Calculated properties

PBEsol on HSE06 geometries predicts that a vacancy on the Si sublattice (VSi) in 3C-SiC [F-43m, No. 216] (3C polytype, charge -1, spin 3/2, about Td symmetry, nucleus: Si with 4 C at 1.88 to 1.89 Å, 4.65 Å from the atom with the most spin, mean of 12 alike) (remark: the isotropic part lacks core polarization) has a ²⁹Si isotropic hyperfine coupling constant of -1.30 MHz and a b(²⁹Si) (A∥ = a + 2b) of -0.33 MHz.
DFT-HSE06 gives B on Si's site next to Ga on Si's site in diamond cubic Si [Fd-3m] (charge -1, spin 1/2, about C3v symmetry, nucleus: Si with 4 Si at 2.36 to 2.40 Å, 3.63 Å from the atom with the most spin, mean of 3 alike) (remark: probably depends on the cell's size; the isotropic part lacks core polarization) a ²⁹Si isotropic hyperfine coupling constant of -21.1 MHz and a b(²⁹Si) (A∥ = a + 2b) of -6.41 MHz.
DFT-HSE06 predicts that C on Si's site next to C on Si's site in beta-Si3N4 [P63/m] (charge +1, spin 1/2, about Cs symmetry, nucleus: Si with 4 N at 1.71 to 1.77 Å, 3.95 Å from the atom with the most spin, mean of 2 alike) (remark: the isotropic part lacks core polarization) has a ²⁹Si isotropic hyperfine coupling constant of -3.22 MHz and a b(²⁹Si) (A∥ = a + 2b) of -0.77 MHz.
DFT-HSE06 predicts that a Si self-interstitial (Si_i) in zinc-blende Si0.5Ge0.5 [F-43m, No. 216] (an ordered alloy, charge -1, spin 1/2, about C1 symmetry, nucleus: Si with 4 Ge at 2.38 to 2.40 Å, 5.17 Å from the atom with the most spin, the higher in isotropic coupling's size of 2 such) (remark: the state is in doubt; probably depends on the cell's size; the isotropic part lacks core polarization) has a ²⁹Si isotropic hyperfine coupling constant of -41.5 MHz and a b(²⁹Si) (A∥ = a + 2b) of -0.52 MHz.
PBEsol on HSE06 geometries gives N on O's site next to interstitial F in alpha-quartz SiO2 [P3221] (charge -1, spin 1/2, about C1 symmetry, nucleus: Si with 3 O at 1.62 to 1.63 Å and 1 N at 1.69 Å, 1.69 Å from the atom with the most spin) (remark: the isotropic part lacks core polarization) a ²⁹Si isotropic hyperfine coupling constant of 26.3 MHz and a b(²⁹Si) (A∥ = a + 2b) of -3.10 MHz.